Computed values

* P42/mnm TiO2(100) on R-3m Ca2AsI(10-14): r²SCAN+rVV10 work of separation 1.09 J m⁻², smallest cross-interface atomic separation 2.20 angstrom, interface dipole (ID) 1.55 eV
* GdTaO₄(001) on a CaMoO₄(001) substrate: r²SCAN+rVV10 work of separation 1.90 J m⁻², smallest cross-interface atomic separation 2.36 angstrom, interface dipole (ID) -0.00732 eV
* Pm-3m LaAlO3(100) on P43212 SiO2(001): r²SCAN+rVV10 smallest cross-interface atomic separation 1.60 angstrom
* Ti(10-11) on a BaSnO₃(110) substrate, fit 3: r²SCAN+rVV10 (remark: this method failed a lab check: work of separation) work of separation 4.71 J m⁻²
* KCl(110) on a RbTmS₂(10-14) substrate: r²SCAN+rVV10 work of separation 0.330 J m⁻², smallest cross-interface atomic separation 2.89 angstrom, interface dipole (ID) -0.379 eV
* Re₂Hf₃Li in P-3m1: DFT-r2SCAN computed band-gap energy 0.00 eV
* MgPSe₃(0001) on a SnTe(100) substrate: r²SCAN+rVV10 work of separation 0.312 J m⁻², smallest cross-interface atomic separation 3.73 angstrom, interface dipole (ID) -0.0672 eV
* HfSi2 on ZnS(110): DFT-r2SCAN interfacial energy γ 0.241 J m⁻²